Computed values

silanol-terminated SiO2 (α-cristobalite, (101) face) with 4.9 single ≡Si–OH sites per nm², Sr atom (bonded to 10 C, and to 3 O of the surface) of intact adsorbed SrCp2, areal coverage of 0.61 per square nanometer by HSE06 ΔSCF on r²SCAN+rVV10 geometries (remark: its lab check passed, but had no case like this; its calibration, in a metal, may not carry over) → E_B(Sr 3d5/2) (adsorbate-free surface E_vac = 0, calibrated to one experimental line) 138.37 eV